DFT results

- one Ni atom on free-standing monolayer 1H-MoS2 with Re in place of one Mo, where it lands: r2SCAN+rVV10 (remark: the spin state depends on the k-mesh) local magnetic moment on the Ni atom from Hirshfeld partitioning 0.01 Bohr magnetons, net spin magnetization 1 Bohr magnetons